formula; symmetry; theory; result
SrCu₂BS₄; I4̄2m; r2SCAN meta-GGA; "quadrupole coupling size (Cu) 5.39 MHz; highest NQR line (Cu) 2.69 MHz; field gradient Vzz (B) 0.13 ×10²¹ V/m²; field gradient's asymmetry (B) 0.00; quadrupole coupling size (B) 0.123 MHz; highest NQR line (B) 0.061 MHz"
Eu₂MgH₆; P3̄m1; r2SCAN meta-GGA; "quadrupole coupling size (Mg) 5.37 MHz; highest NQR line (Mg) 1.61 MHz; field gradient Vzz (H) 0.32 ×10²¹ V/m²; field gradient's asymmetry (H) 0.10; quadrupole coupling size (H) 0.022 MHz; highest NQR line (H) 0.017 MHz"
MnGaB; Cmmm; r2SCAN meta-GGA; "quadrupole coupling size (Ga) 24.7 MHz; highest NQR line (Ga) 12.4 MHz; field gradient Vzz (B) 0.57 ×10²¹ V/m²; field gradient's asymmetry (B) 0.87; quadrupole coupling size (B) 0.563 MHz; highest NQR line (B) 0.315 MHz"
Ca₃HfZr₂As₆; C2/m; r2SCAN meta-GGA; "quadrupole coupling size (Zr) 8.43 MHz; highest NQR line (Zr) 2.53 MHz"
PbFCl-type NdOCl; -; r2SCAN meta-GGA; "quadrupole coupling size (Cl) 0.705 MHz; highest NQR line (Cl) 0.352 MHz"
Ba4HfO6; R-3c; r2SCAN meta-GGA; "quadrupole coupling size (O) 0.656 MHz; highest NQR line (O) 0.182 MHz"
CsRbTlSb; Imm2; r²SCAN+rVV10; "quadrupole coupling size (Sb) 7.01 MHz; highest NQR line (Sb) 1.93 MHz"
NiGa(BO₃)₂; P1̄; r²SCAN+U; "quadrupole coupling size (Ga) 26.2 MHz; highest NQR line (Ga) 13.2 MHz; field gradient Vzz (B) 2.80 ×10²¹ V/m²; field gradient's asymmetry (B) 0.13; quadrupole coupling size (B) 2.74 MHz; highest NQR line (B) 1.38 MHz"
Be₃Mn₄Ge₃O₁₂Se; P4̄3n; r²SCAN+U; "quadrupole coupling size (Mn) 3.68 MHz; highest NQR line (Mn) 1.10 MHz; field gradient Vzz (Ge) 0.75 ×10²¹ V/m²; field gradient's asymmetry (Ge) 0.00; quadrupole coupling size (Ge) 3.57 MHz; highest NQR line (Ge) 0.595 MHz"
MoCo₃Al₂; P4/mmm; r2SCAN meta-GGA; "quadrupole coupling size (Al) 0.384 MHz; highest NQR line (Al) 0.115 MHz"
CsKFe2Cl8; C2/m; r²SCAN+U+rVV10; "quadrupole coupling size (K) 2.53 MHz; highest NQR line (K) 1.29 MHz; field gradient Vzz (Fe) -1.65 ×10²¹ V/m²; field gradient's asymmetry (Fe) 0.45"
SrPtGa; Pnma; r2SCAN meta-GGA; "quadrupole coupling size (Ga) 8.93 MHz; highest NQR line (Ga) 4.69 MHz"
ordered Mg₀.₂₅Cd₀.₂₅Zn₀.₅S; I4̄2m; r2SCAN meta-GGA; "quadrupole coupling size (S) 7.13 MHz; highest NQR line (S) 3.63 MHz"
SrZn₃Al; I4mm; r2SCAN meta-GGA; "quadrupole coupling size (Al) 2.38 MHz; highest NQR line (Al) 0.714 MHz"
RbLiTiS₃; C2/c; r2SCAN meta-GGA; "quadrupole coupling size (Li) 0.048 MHz; highest NQR line (Li) 0.024 MHz; field gradient Vzz (Ti) 0.62 ×10²¹ V/m²; field gradient's asymmetry (Ti) 0.69; quadrupole coupling size (Ti) 3.69 MHz; highest NQR line (Ti) 0.750 MHz"
Sr₄In₂N; I4₁/amd; r2SCAN meta-GGA; "quadrupole coupling size (N) 0.329 MHz; highest NQR line (N) 0.247 MHz"
CaIn₆Ga₂; C2/m; r2SCAN meta-GGA; "quadrupole coupling size (Ga) 18.1 MHz; highest NQR line (Ga) 9.04 MHz"
Hf2TiNi2; P4/mbm; r2SCAN meta-GGA; "quadrupole coupling size (Ti) 16.6 MHz; highest NQR line (Ti) 3.55 MHz; field gradient Vzz (Ni) 6.26 ×10²¹ V/m²; field gradient's asymmetry (Ni) 0.12; quadrupole coupling size (Ni) 24.5 MHz; highest NQR line (Ni) 12.3 MHz"
CaMn2F6; P42/mnm; r²SCAN+U; "quadrupole coupling size (Mn) 20.1 MHz; highest NQR line (Mn) 5.96 MHz"
Ca₆PdSb₂; P6̄2m; r²SCAN+rVV10; "quadrupole coupling size (Sb) 5.79 MHz; highest NQR line (Sb) 1.74 MHz"
CaNiGa₅; P4/mmm; r2SCAN meta-GGA; "quadrupole coupling size (Ni) 5.42 MHz; highest NQR line (Ni) 2.71 MHz"
Ba₂SrRhO₆; Fm3̄m; r2SCAN meta-GGA; "quadrupole coupling size (Sr) 0.073 MHz; highest NQR line (Sr) 0.012 MHz; field gradient Vzz (Rh) -0.059 ×10²¹ V/m²; field gradient's asymmetry (Rh) 0.00; field gradient Vzz (O) 6.06 ×10²¹ V/m²; field gradient's asymmetry (O) 0.00"
CsK₂Ga₉; I4̄m2; r2SCAN meta-GGA; "quadrupole coupling size (K) 2.38 MHz; highest NQR line (K) 1.21 MHz"
CaTaRu₂; P4/mmm; r2SCAN meta-GGA; "quadrupole coupling size (Ta) 434 MHz; highest NQR line (Ta) 92.9 MHz; field gradient Vzz (Ru) 2.69 ×10²¹ V/m²; field gradient's asymmetry (Ru) 0.00; quadrupole coupling size (Ru) 29.9 MHz; highest NQR line (Ru) 8.98 MHz"